DFT results

Q: What does DFT (r2SCAN) give for an In atom (bonded to 4 O; 3.37 Å from the defect) at interstitial H (charge -1; as H on metal; nearest metals Zn at 1.7 Å, Zn at 1.8 Å, In at 3.1 Å, In at 3.4 Å and Zn at 3.7 Å) in low-density a-InGaZnO₄ model with ρ = 5.24 g·cm⁻³ (remark: not checked against measurements; a learned potential made the glass; the structure isn't a minimum in HSE06; usually not the lowest form at this charge; includes a lasting rearrangement of the glass; without the cell's charged background, about 0.2 eV higher per unit of positive charge; with the core hole its sign may differ)?
A: The In 1s binding energy shift without final-state effects, relative to the In average in the defect-free film is 0.28 eV and the In 1s binding energy shift in the initial-state approximation, relative to the same atom without the defect is -0.06 eV.

Task: estimate the a collision-limit estimate on ωB97M-V//PBE0-D3(BJ) result for the gas-phase reaction Mo(EtCp)(CO)2(NO) → Mo(CO)2(NO) + EtCp (remark: not checked against measurements; unsure, as CCSD(T) disagrees).
Answer: upper limit of log10 k∞ (k∞ in s⁻¹) at 200 °C -33.8, upper limit of log10 k∞ (k∞ in s⁻¹) at 300 °C -24.2 and upper limit of log10 k∞ (k∞ in s⁻¹) at 400 °C -17.4

Q: What does r²SCAN+rVV10 give for wurtzite Al₀.₆₇Sc₀.₃₃N doped with 4.17% La on the cation sites (stress-free, one quasi-random Al30Sc16La2N48 cell) (remark: this method missed its lab check)?
A: The ε∞ (E ⊥ c) is 5.22 and the electronic contribution-only relative permittivity ε∞,33, 3 ∥ c is 5.39.

Q: What does CCSD(T)//ωB97X-D3(BJ) give for the gas-phase dissociative ionization e⁻ + AlH2(NCO) → AlH2 + NCO⁺ + 2 e⁻ (remark: not checked against measurements)?
A: The thermochemical threshold Eth(0 K) is 17.04 eV.

Task: estimate the RPBE on rescaled r²SCAN geometries result for a freestanding 0.22-nm-thick (110)-oriented thin film of molybdenum (Mo) (Im-3m, cubic) (1 atomic layer, 300 K, current along [001]) (remark: not checked against measurements; the relaxation wasn't fully converged; functionals differ widely on its moments).
Answer: ballistic electrical conductance per unit width with a rigid -0.2 eV shift of the Fermi level 10.1 G₀/nm, ballistic electrical conductance per unit width with a rigid -0.1 eV shift of the Fermi level 10.7 G₀/nm, ballistic electrical conductance per unit width with a rigid +0.1 eV shift of the Fermi level 11.0 G₀/nm and ballistic electrical conductance per unit width with a rigid +0.2 eV shift of the Fermi level 10.9 G₀/nm

Q: What does hybrid DFT (HSE06) give for interstitial C in monoclinic ZrO2 (P21/c) (charge +3, spin 1/2, about C1 symmetry, nucleus: Zr with 7 O at 2.02 to 2.37 Å, 4.56 Å from the atom with the most spin) (remark: this charge is never the stable one; the isotropic part lacks core polarization)?
A: The Zr-91 spin-dipolar hyperfine constant A_dip (A∥ = A_iso + 2A_dip) is -0.94 MHz.

Task: estimate the DFT (r2SCAN) result for Mn_Al at the Σ3 (111)[1-10] STGB in CsCl-type RuAl (substituting on the most compressed Al site, one solute atom per 0.62 nm²) (remark: not checked against measurements).
Answer: energy of the segregated solute minus that of the solute on a substitutional site in bulk RuAl 0.01 eV

Q: What does DFT (r2SCAN) give for a Ga–H defect pair (Ga_Ge–Hᵢ) in tetragonal germanium(IV) oxide (charge 0, C1 symmetry, local vibrational mode: the highest of 3, mainly a stretch of O-H)?
A: The deuterium isotopic shift Δν in the harmonic approximation (D substituted for the defect H) is -920.8 cm^-1, the harmonic frequency ratio r = ω(H)/ω(D) for deuterium substitution of the defect's hydrogen is 1.374 and the Δω_harm (¹⁶O → ¹⁸O at an O site 0.98 Å from the defect H) is -10.9 cm^-1.